First-principles data

When Fe$_2$CoOs (Fm-3m) is calculated with r2SCAN+rVV10, the formation energy is 0.08 eV per atom.
When baddeleyite-type TaON is calculated with PBEsol, Reuss's bound at 300 K, the Reuss bulk modulus at 300 K by PBEsol is 280 GPa.